First-principles data

Compound, Symmetry, System, Functional, Remark, Result
4H-SiC, -, "S_C-N_i associate, 4H polytype, charge 0, spin 1/2, on the hexagonal site of C, about C1 symmetry, nucleus: N with 1 S at 1.59 Å and 2 Si at 1.71 to 1.73 Å, part of the defect, 3.07 Å from the atom with the most spin", DD-PBE0 on HSE06 geometries, this charge is never the stable one, a_iso(¹⁴N) 0.73 MHz; axial part b of the ¹⁴N hyperfine interaction (A∥ = a_iso + 2b) 0.07 MHz; spin density integrated over the atom's Voronoi cell 0.001 electrons
zinc-blende InP, -, "N_P-P_In associate, charge +1, spin 1/2, about C3v symmetry, nucleus: N with 3 In at 2.21 Å, part of the defect and with the most spin", HSE06, this charge is never the stable one, a_iso(¹⁴N) 36.3 MHz; axial part b of the ¹⁴N hyperfine interaction (A∥ = a_iso + 2b) 37.8 MHz; e²Qq/h (¹⁴N) 2.82 MHz; EFG asymmetry parameter η 0.00; spin density integrated over the atom's Voronoi cell 0.874 electrons; PAW-sphere s spin population of the atom 0.024 electrons
h-BN, P63/mmc, "Be on B's site next to C on B's site, at the measured lattice, charge -1, spin 1/2, about Cs symmetry, nucleus: N with 1 C at 1.40 Å and 2 B at 1.44 to 1.46 Å, 1.4 Å from the atom with the most spin", DD-PBE0 on HSE06 geometries, -, a_iso(¹⁴N) -7.34 MHz; axial part b of the ¹⁴N hyperfine interaction (A∥ = a_iso + 2b) 0.63 MHz; e²Qq/h (¹⁴N) 1.95 MHz; spin density integrated over the atom's Voronoi cell 0.017 electrons
α-GaN, -, "Ge_Ga-F_i associate, charge +1, spin 1/2, about C1 symmetry, nucleus: N with 4 Ga at 1.94 to 1.97 Å, 2.74 Å from the atom with the most spin", HSE06, this charge is never the stable one, a_iso(¹⁴N) 14.1 MHz; axial part b of the ¹⁴N hyperfine interaction (A∥ = a_iso + 2b) 4.20 MHz; e²Qq/h (¹⁴N) 0.24 MHz; EFG asymmetry parameter η 0.33; spin density integrated over the atom's Voronoi cell 0.076 electrons; PAW-sphere s spin population of the atom 0.006 electrons
monoclinic ZrO2, P21/c, "La on Zr's site next to N on O's site, charge +1, spin 1/2, on the O site with 3 Zr at a mean 2.09 Å, about C1 symmetry, nucleus: N with 1 O at 1.38 Å, 2 Zr at 2.18 to 2.31 Å and 1 La at 2.94 Å, part of the defect and with the most spin", DD-PBE0 on HSE06 geometries, -, a_iso(¹⁴N) 29.2 MHz; axial part b of the ¹⁴N hyperfine interaction (A∥ = a_iso + 2b) 39.3 MHz; e²Qq/h (¹⁴N) -6.62 MHz; spin density integrated over the atom's Voronoi cell 0.764 electrons
monoclinic HfO2, P21/c, "N_O-Nb_Hf associate, charge -1, spin 1/2, on the O site with 4 Hf at a mean 2.20 Å, about C1 symmetry, nucleus: N with 1 Nb at 2.12 Å and 3 Hf at 2.12 to 2.17 Å, part of the defect, 2.12 Å from the atom with the most spin", DD-PBE0 on HSE06 geometries, -, a_iso(¹⁴N) -1.94 MHz; axial part b of the ¹⁴N hyperfine interaction (A∥ = a_iso + 2b) 1.35 MHz; e²Qq/h (¹⁴N) -0.82 MHz; spin density integrated over the atom's Voronoi cell 0.019 electrons
w-AlN, -, "Mg_Al-Zr_Al associate, charge -1, spin 1/2, about Cs symmetry, nucleus: N with 3 Al at 1.84 to 1.88 Å and 1 Zr at 2.13 Å, 2.13 Å from the atom with the most spin, mean of 2 alike", r2SCAN on HSE06 geometries, in a test radical the isotropic part was over 25% off the all-electron value, a_iso(¹⁴N) 0.82 MHz; axial part b of the ¹⁴N hyperfine interaction (A∥ = a_iso + 2b) 1.67 MHz
β-Si3N4, -, "Sc_Si, charge 0, spin 1/2, about Cs symmetry, nucleus: N with 3 Si at 1.75 to 1.77 Å, 2.83 Å from the atom with the most spin, mean of 2 alike", r2SCAN on HSE06 geometries, in a test radical the isotropic part was over 25% off the all-electron value, a_iso(¹⁴N) 9.41 MHz; axial part b of the ¹⁴N hyperfine interaction (A∥ = a_iso + 2b) 6.24 MHz
Si2N2O, Cmc21, "Co_Si, charge 0, spin 5/2, about C1 symmetry, nucleus: N with 2 Si at 1.72 Å and 1 Co at 1.81 Å, 1.81 Å from the atom with the most spin", PBEsol on HSE06 geometries, -, a_iso(¹⁴N) 6.33 MHz; axial part b of the ¹⁴N hyperfine interaction (A∥ = a_iso + 2b) -1.92 MHz; e²Qq/h (¹⁴N) -0.40 MHz; spin density integrated over the atom's Voronoi cell 0.442 electrons
C, Fd-3m, "As on C's site next to N on C's site, charge +1, spin 1/2, about Cs symmetry, nucleus: N with 2 C at 1.44 Å and 1 As at 1.71 Å, part of the defect, 2.05 Å from the atom with the most spin", r2SCAN on HSE06 geometries, in a test radical the isotropic part was over 25% off the all-electron value, a_iso(¹⁴N) 99.7 MHz; axial part b of the ¹⁴N hyperfine interaction (A∥ = a_iso + 2b) 8.96 MHz
β-Ga2O3, C2/m, "Fe_Ga-N_O associate, charge +1, spin 5/2, on the Ga site with 6 O at a mean 2.00 Å and the O site with 3 Ga at a mean 1.87 Å, about Cs symmetry, nucleus: N with 1 O at 1.51 Å, 2 Ga at 1.96 Å and 1 Fe at 2.09 Å, part of the defect, 2.09 Å from the atom with the most spin", r2SCAN on HSE06 geometries, in a test radical the isotropic part was over 25% off the all-electron value, a_iso(¹⁴N) 10.2 MHz; axial part b of the ¹⁴N hyperfine interaction (A∥ = a_iso + 2b) 1.41 MHz